Computed values

- Mo2CrMn3 in R-3m, neutral Mo-on-Mn antisite, 24-atom cell, from the pure elements: r2SCAN formation energy E_f 0.6 eV
- Al₅W in C2/c, #15, molybdenum replacing tungsten (MoW), 1 in 6: r2SCAN lattice parameter a 8.482 Å, lattice parameter b 4.896 Å, cell parameter along the c axis 9.188 Å, average distance from the dopant site to its 12 nearest neighbors 2.771 Å, relative change in mean atomic volume 0.023 %
- K₂Na₂SSe in P4mm, #99, neutral sulfur monovacancy (VS), 48-atom cell: PBEsol calculated maximum gap around the Fermi energy 1.536 eV, calculated energy gap between occupied and unoccupied states 0.969 eV
- Nb2VO6 in P42/mnm: PBEsol+U (remark: not the ground state) mean density of states in a window of roughly ±0.4 eV centred on E_F 0.182 states/eV per atom, spin polarization near the Fermi level 61.78 %, maximum site-projected spin moment 2.456 μ_B
- AgBr₆CsRu in P312, #149: PET-OMat-S (machine-learned potential) formation enthalpy -0.8 eV atom⁻¹
- PS₃Zn in R3̄, #148, two-dimensional (2D) nanosheet, 1 layer: rev-vdW-DF2 CBM depth below vacuum 4.0 eV
- UCu5 in F-43m, neutral Cu-on-U antisite, 24-atom cell: SOGGA (remark: doubtful: the cells may be in different spin or electronic states, so their differences needn't come from the stated change) net spin magnetic moment per cell 0.001 μ_B
- AgCu₆In in P6̄m2, #187, iron replacing copper (FeCu) (site 1 of 2), 1 in 18: HSE06 mean density of states in a window of roughly ±0.4 eV centred on E_F 0.218 states/eV per atom, spin polarization near the Fermi level -9.87 %, net spin magnetic moment per cell 3.36 μ_B, maximum site-projected spin moment 3.354 μ_B
- MgAg3ZnGa in P21/m, (100) surface, 14.8 Å film: r2SCAN (remark: doubtful) mean density of states in a window of roughly ±0.2 eV centred on E_F 0.351 states/eV per atom
- Cu₈Pt₂Rh in C2/m, #12, (001) surface plane, 11.1 Å film: vdW-DF-C09 (remark: doubtful: it includes the strain energy of another functional's geometry) γ_surf 2.5 J m⁻²
- AsBr₆Cs₂Na in Fm3̄m, #225, neutral interstitial hydrogen (Hᵢ), 30-atom cell: DSH (remark: doubtful: the run may have ended in a false, metastable or unconverged electronic or spin state) calculated maximum gap around the Fermi energy 2.713 eV, calculated energy gap between occupied and unoccupied states 0.000 eV, net spin magnetic moment per cell 0.500 μ_B, maximum site-projected spin moment 0.258 μ_B
- KNaRu2O6 in C2/c: PBEsol (remark: not the ground state) calculated energy gap between occupied and unoccupied states 0.174 eV
- Al₅AsP₂Sb₂ in Imm2, #44, (100) surface plane, 8.2 Å film: HSE06 calculated bandgap 1.7 eV
- CuGaGe in F-43m, (110) surface, 8.2 Å film: PBEsol γ_surf 0.9 J m⁻²
- CHf₂N₄Ti₃ in I4mm, #107, oxygen replacing nitrogen (ON) (site 2 of 4), 1 in 20: r2SCAN substitution energy E_sub -1.4 eV
- fergusonite lanthanum niobate, selenium replacing oxygen (SeO) (site 2 of 2), 1 in 16: MACE-MPA-0 (machine-learned potential) substitution energy E_sub 4.4 eV
- Pt2Cu in I4/mmm: HSE12 calculated bandgap 0.0 eV
- CsCl-type AlOs, (110) surface plane, 10.6 Å film: r2SCAN work function 4.9 eV
- NiAs-type scandium monotelluride in P6₃/mmc, #194: OFR2 mean density of states in a window of roughly ±0.4 eV centred on E_F 0.803 states/eV per atom
- MgY4Zn2Al in R-3m, (10-10) surface, 7.3 Å film: r2SCAN γ_surf 1.2 J m⁻²
- Ti6GeSi2 in P-62m, (10-10) surface, 17.8 Å film: rVV10 mean density of states in a window of roughly ±0.2 eV centred on E_F 0.903 states/eV per atom
- Ir₃Ru in P6̄m2, #187: HSE06 mean density of states in a window of roughly ±0.4 eV centred on E_F 0.807 states/eV per atom
- L12 Pt3In in Pm-3m, As substituting for In, 1 in 8: HSE06 mean density of states in a window of roughly ±0.4 eV centred on E_F 0.517 states/eV per atom
- Mn10FeOs in P1: r2SCAN+rVV10 (remark: doubtful: it includes the strain energy of another functional's geometry) formation enthalpy 0.4 eV atom⁻¹